Simulation summary

[optB88-vdW//rev-vdW-DF2] elementary step SiH4* → SiH3* + H* on tetragonal MoSi2(112) (Si termination) with (CH3)3CN pre-adsorbed at 2.4 per nm², surface cell area 1.65 nm² (remark: the same calculation in rev-vdW-DF2 missed its lab check on clean surfaces' barriers): energy barrier for the surface reaction from the adsorbed initial state = 1.11 eV, reverse activation energy relative to the separately adsorbed products = 1.87 eV, TS energy vs. gas-phase reactant = 0.75 eV
[r²SCAN molecular dynamics] Sb2Te3, Te primary knock-on atom (PKA), tetradymite structure, recoiling atom with 6 Sb bonds, 140-atom supercell, 0 K, at the r2SCAN+rVV10 lattice, about 3° off the direction of one bond, heading into that neighbour, 3° from the nearest bond, 132° from the c axis, trajectory line 0.2 Å from the Sb atom 3.2 Å ahead (remark: not checked against measurements; an atom ends near the limit at which its site counts as vacant): displacement threshold energy Ed for creating a Frenkel pair of any atom = 8.69 eV
[HSE06 at r²SCAN's lattice] rhombohedral LaAlO3, complex of a strontium-for-lanthanum substitution and hydrogen at an interstitial site (Sr_La–H_i), charge 0, C1 symmetry, local vibrational mode: the 3rd highest of 3, a bend or wag of H across its bond to O: ω_harm = 1022 cm-1
[r2SCAN] amorphous indium gallium zinc oxide with an atomic ratio of In:Ga:Zn = 10:1:1, O atom (bonded to 2 In and 1 Ga; 2.80 Å from the defect) at an O vacancy holding one H (charge +1; as H on metal; the missing O was bonded to 2 In and 1 Ga; nearest metals Ga at 2.0 Å, In at 2.3 Å, In at 2.7 Å, Zn at 3.7 Å and Ga at 3.8 Å) (remark: such values missed their lab check; a learned potential made the glass): C_Q (e²qQ/h) of ¹⁷O = -4.72 MHz, EFG asymmetry parameter η = 0.83
[r2SCAN] zinc-blende CdTe in F-43m, Cl on Te's site next to In on Cd's site, charge 0, C3v symmetry, local vibrational mode: the only one, 2-fold degenerate (remark: may lie within the host's longitudinal optical band): fractional contribution of the defect's chlorine atom to the kinetic energy of the mode = 0.21, normalized kinetic energy distribution (KED) weight of the Te atom contributing most to the mode out of 3 nearby = 0.11, modal KE fraction (nearby Te, 2nd highest value of 3) = 0.10, mode kinetic energy fraction on the 3rd-largest contributor of 3 nearby Te atoms = 0.10, squared amplitude of the normalized mass-weighted eigenvector on a Cd atom 2.75 Å from the defect Cl, largest of 3 such values = 0.10, fraction of the mode's kinetic energy on a Cd atom 2.75 Å from the defect's Cl atom (2nd largest fraction among 3 such atoms) = 0.10
[HSE06+rVV10 on r²SCAN+rVV10 geometries] one Nb atom on free-standing monolayer 1T-HfS2 with one S vacancy in the upper face (remark: the same calculation in r2SCAN+rVV10 missed its lab check): E_sheet + E_free atom − E_sheet+atom at the most stable site = 5.29 eV, penetration transition-state energy vs. free atom = -2.50 eV, energy of the lowest-energy site referenced to the adatom on the pristine sheet = -0.79 eV, transition-state energy of through-layer migration, adatom on the pristine layer as reference = 2.01 eV
[transition-state theory on HSE06-D3(BJ)//r²SCAN+rVV10] β-Si3N4(0001) with 6.0 NH2 and 6.0 NH per nm², reaction Al-N-H* + AlCl3 → Al-N-AlCl2* + HCl (next cycle's ligand exchange; following N-H* + AlMe3 → N-AlMe2* + CH4 and then N-AlMe2* + NH3 → N-AlMe(NH2)* + CH4 and then N-AlMe(NH2)* + NH3 → N-Al(NH2)2* + CH4; the grafted Al is bonded to one N and two NH2 of the surface), 1.50 nm² cell (remark: r2SCAN+rVV10 missed its lab check on barriers; the products lie above the transition state): common logarithm of the rate coefficient in s⁻¹ for reaction from the adsorbed state at T = 100 °C = 1.6, common logarithm of the rate coefficient in s⁻¹ for reaction from the adsorbed state at T = 200 °C = 3.8, common logarithm of the rate coefficient in s⁻¹ for reaction from the adsorbed state at T = 300 °C = 5.3, common logarithm of the rate coefficient in s⁻¹ for reaction from the adsorbed state at T = 400 °C = 6.3
[RPBE//rev-vdW-DF2] reaction SiH2I2* → SiH2I* + I* on Si-terminated CoSi2(111) precovered with 2.7 Me-amd per nm², 1.49 nm² cell, Me-amd: N,N'-dimethylacetamidinate (remark: the layer rearranges into a lower form than its reference; an adsorbed state may be short-lived; the layer has a lower arrangement that the search missed; the barrier may be too low, as DFT didn't follow the whole path): reverse activation energy relative to the separately adsorbed products = 1.70 eV
[CCSD(T)//ωB97X-D3(BJ)] gaseous Cu(allyl), name: (allyl)copper (remark: not checked against measurements): EA_ad = 0.62 eV, anion vertical electron detachment energy (VEDE) = 0.68 eV
[RPBE//r²SCAN+rVV10] α-cristobalite SiO2(101) with a single-silanol surface concentration of 4.9 × 10¹⁴ cm⁻², reaction O-AlMeCl* + H2O2 → O-AlCl(OOH)* + CH4 (co-reactant's ligand exchange; following O-H* + AlMe2Cl → O-AlMeCl* + CH4; the grafted Al is bonded to one O and one OH of the surface), 1.63 nm² supercell (remark: r2SCAN+rVV10 missed its lab check on barriers): transition-state energy above the adsorbed reactants = 0.98 eV, saddle-point energy relative to the reactant asymptote = 0.61 eV, reverse barrier from the adsorbed products = 1.81 eV
[r2SCAN] amorphous indium gallium zinc oxide with an atomic ratio of In:Ga:Zn = 4:1:1, O atom (bonded to 3 In and 1 Ga; 3.34 Å from the defect) at an O vacancy holding two H (charge +2; as one H on metal and a hydroxyl; the missing O was bonded to 3 In and 1 Zn; nearest metals In at 2.1 Å, In at 2.3 Å, Zn at 2.3 Å, In at 2.6 Å and Ga at 3.3 Å) (remark: not checked against measurements; a learned potential made the glass; without the cell's charged background, about 0.2 eV higher per unit of positive charge; with the core hole its sign may differ): O 1s XPS binding energy shift (initial-state approximation) referenced to the mean of all O sites in the defect-free film = -0.17 eV, O 1s binding energy shift in the initial-state approximation, relative to the same atom without the defect = 0.17 eV
[HSE06] interstitial O near the interface of Hf0.5Zr0.5O2/SiO2 on Si(001), 0.1 Å into the Si from interface 4, the lower (001) face of Si against SiO2, bonded to 2 Si at charge 0, bonded to 2 Si at charge -2 (remark: one site in one model; one charge is only metastable; the defect moves or rebonds away from this site; not converged with the cell's size; its depth differs with its charge; this method missed its lab check; includes rebonding): offset ΔQ of the potential energy minima in the configuration coordinate diagram, -1/-2 = 21.8 amu^½ Å
[rev-vdW-DF2] otherwise H-terminated Si(001)-2×1, band of the antisymmetric Ge-H stretch of GeH2 bonded to Ge and Si (one mode per cell) at the reacting site after the step Ge2H6(g) → Ge2H5* + H* (at the two atoms of one dimer (bare Si and bare Si)), cell area 2.4 nm² (remark: the product may have lower forms): mean bond distance of the stretching bonds = 1.546 Å
[r²SCAN+rVV10//rev-vdW-DF2] reaction 3/2 Al(C2H5)3(g) + IrCl(CO)3(g) → IrAl(s) + 1/2 Al(C2H5)Cl2(g) + 2 C2H4(g) + 2 C2H6(g) + 3 CO(g) (remark: this method missed its lab check, putting depositions too far uphill): reaction energy (electronic) = -0.83 eV, Gibbs reaction energy at 200 °C, all gases at 1 bar each = -4.11 eV, Gibbs reaction energy at 300 °C, all gases at 1 bar each = -4.74 eV, Gibbs reaction energy at 400 °C, all gases at 1 bar each = -5.36 eV
[RPBE] one Re adatom on a bare (010)-oriented NiSi surface (Pnma cell with its shortest axis along b), including reactive configurations with the surface (remark: the same calculation in r2SCAN+rVV10 missed its lab check; it reacts with the surface, and a lower structure may well be missing; the thin slab distorts; the surface is metastable, as it has a lower form): adatom binding energy Eb, free-atom reference (positive = bound) = 6.17 eV
[RPBE//rev-vdW-DF2] reaction Ir(cod)(Cp)* → Ir(Cp)* + cod* on Ir(211), cod: 1,5-cyclooctadiene (remark: an adsorbate's ring lies on the surface, and has nearly left its metal; the barrier may be far too high, as the path may not begin at the reactant's lowest pose; only an estimate, as no saddle converged): energy barrier for the surface reaction from the adsorbed initial state = 5.00 eV
[harmonic transition-state theory on r²SCAN+rVV10//rev-vdW-DF2] AlH(CH3)2* → Al(CH3)2* + H* on Cl-precovered, Al-terminated RuAl(100) (5.6 Cl/nm²), surface cell area 1.07 nm² (remark: the same calculation in rev-vdW-DF2 missed its lab check on clean surfaces' barriers; the barrier may be too high, as the path starts above the reactants' lowest state; the search may have missed a lower arrangement of the layer): log10(k1/s⁻¹), forward step, T = 200 °C = 2.5, log10(k1/s⁻¹), forward step, T = 300 °C = 4.4, log10(k1/s⁻¹), forward step, T = 400 °C = 5.8, log10 of the reverse rate coefficient in s⁻¹ per surface site at 300 °C, for unit coverages of the reacting species = 2.2, log10 of the reactive uptake coefficient at 300 °C, excluding site blocking by the layer = 0.0
[PBEsol] Mg/Zr co-substituted wurtzite AlN with cation-site fractions of 16.7% Mg and 16.7% Zr, (0001) film under +3% biaxial strain, one quasirandom Al32Mg8Zr8N48 supercell, lowest of the unconstrained polarization-reversal paths found, 48 f.u. reversed (remark: not checked against measurements): polarization switching barrier = 39.5 meV per formula unit
[HSE06] tetragonal (P42/nmc) Hf0.75Zr0.25O2:Ca with Ca at a cation-site fraction of 3.12% and compensating V_O at an O-site fraction of 1.56%, cell and ions relaxed to zero stress, single Hf23Zr8CaO63 SQS cell (remark: not checked against measurements): orientationally averaged ε∞ = 4.47
[TASK on r²SCAN geometries] Zn2SnO4 (P4122):H_O 3.12%, 1.5×10²¹ cm⁻³, neutral dopants in a periodic supercell, site with 3 Zn and 1 Sn neighbours, lattice fixed at the undoped host's r2SCAN values, site symmetry 1, without spin-orbit coupling (remark: not checked against measurements): spectral weight of the unfolded band at the Fermi surface = 67 %, site-projected band weight on H (Fermi surface) = 1.3 %, Fermi-surface band character from the original atom on the dopant site, before substitution = 1.6 %
[DD-r²SCAN] bixbyite In2O3 in Ia-3, complex of a molybdenum-for-indium substitution and the indium vacancy (MoIn–VIn), on In bonded to 6 O at 2.19 Å on average and In bonded to 6 O at 2.19 Å on average, magnetization 1 μB per cell at charge +3 and 0 μB per cell at charge +2 (remark: one charge is never the lowest (negative U)): generalized coordinate change ΔQ, charge states +3/+2 = 3.44 amu^½ Å, maximum displacement of any atom between the q = +3 and q = +2 geometries = 0.14 Å
[r2SCAN] a regular Si-Si bond near the interface of SiO2 on Si0.5Ge0.5(001) strained to Si, 1.5 Å into the Si0.5Ge0.5 from interface 1, at a site bonded to 1 Ge + 1 O + 2 Si (remark: one site in one model; one charge is only metastable; the same calculation in HSE06 missed its lab check): thermodynamic charge transition level ε(+2/0) referenced to the Si0.5Ge0.5 valence band maximum = -1.27 eV, thermodynamic charge transition level ε(0/-1) referenced to the Si0.5Ge0.5 valence band maximum = 0.53 eV
[ωB97X-D3(BJ)] gaseous Pt(CH3)(cod)F, cod: 1,5-cyclooctadiene: net dipole moment = 5.91 D
[r2SCAN] interstitial H in amorphous In-Al oxide (In:Al = 2:1), charge -1, with H bonded to In at 1.91 Å, In at 2.17 Å, and 2.54 Å from the nearest O (remark: a learned potential made the glass; this method's wavenumbers just missed their lab check): harmonic ν_max of H = 1181 cm-1, Bader charge on H = -0.48 e